Simulation summary

Crystal; Symmetry; Case; Functional; Remark; Result
palladium monosilicide; Pnma; MnP-type cell with c > a > b, [010] shear loading on (001), otherwise stress-free; DFT (r2SCAN); -; "strain normal to the shear plane at 1.4% shear strain 0.0 %; strain normal to the shear plane at 3.5% shear strain 0.1 %; strain normal to the shear plane at 7% shear strain 0.6 %; strain normal to the shear plane at 10.5% shear strain 2.1 %"
clean (110) facet of GaP; -; "etch step *PH2 + *PH → *P + PH3(g) (PH3 forming from PH2 and a neighbouring PH; once the site has reacted with 3 HCl), cell area 1.25 nm²"; HSE06-D3(BJ)//r2SCAN+rVV10; "not checked against measurements; the initial surface may have a lower form"; ΔE‡ 1.97 eV
wurtzite GaN; P63mc; Sc on Ga's site next to Zn on Ga's site, charge 0, spin 1/2, about Cs symmetry, nucleus: Zn with 4 N at 1.97 to 2.22 Å, part of the defect, 2.22 Å from the atom with the most spin; r2SCAN on HSE06 geometries; the isotropic part lacks core polarization; "isotropic hyperfine coupling constant of ⁶⁷Zn -34.9 MHz; ⁶⁷Zn dipolar hyperfine coupling T (A∥ = a_iso + 2T) 6.27 MHz"
beta-silicon nitride; P6_3/m; nearest-neighbor P(Si)–Ti(Si) pair, charge 0, spin 1/2, about C1 symmetry, nucleus: N with 3 Si at 1.74 to 1.76 Å, 3.16 Å from the atom with the most spin; PBEsol on HSE06 geometries; -; "¹⁴N isotropic hyperfine coupling constant 9.55 MHz; ¹⁴N dipolar HFCC A_dip (A∥ = A_iso + 2A_dip) 0.69 MHz; ¹⁴N quadrupole coupling constant e²qQ/h -2.17 MHz; Voronoi spin population of the atom 0.023 electrons"